DFT results

Task: estimate the DFT (r2SCAN) result for Mo₄N₃ in #44.
Answer: r2SCAN square-wire resistivity ρ (w = 8 nm, T = 300 K, any SOC correction included) 47.9 μΩ-cm, τ_Drude (300 K, r2SCAN, SOC-corrected where applicable) 5.4 fs, phonon-limited resistivity at 77 K from the Ziman formula (r2SCAN, including any spin-orbit correction) 5.49 μΩ-cm, plasma frequency (r2SCAN, with any SOC correction) 4.23 eV, temperature coefficient of the phonon-limited resistivity at 300 K (r2SCAN, with any spin-orbit correction) 0.411 % per K and ratio of the resistivity along the least conductive direction to that along the most conductive 2.11